Computed values

Crystal & System & Method & Remark & Core-level N 1s binding energy (from the vacuum level of the adsorbate-free surface, calibrated to one measured line) [eV] & Core-level N 1s binding-energy shift (relative to the substrate's own line) [eV] \\
\hline
β-Si3N4(0001) surface with 6.0 NH2 and 6.0 NH groups per nm² & N atom (in AlCl2H5HfN3; bonded to H, Al and Hf; donating an H bond to N) of the adsorbed product of the step Hf-N-H* + AlCl3 → Hf-N-AlCl2* + HCl (earlier: HfCl4 binds at N-H and loses Cl as HCl, then NH3 replaces the grafted group's Cl with NH2, releasing HCl (three times)), coverage 0.67 × 10¹⁴ cm⁻² & HSE06 ΔSCF on r2SCAN+rVV10 geometries & its lab check passed, but had no case like this; the product may have lower forms & 399.65 & -0.79 \\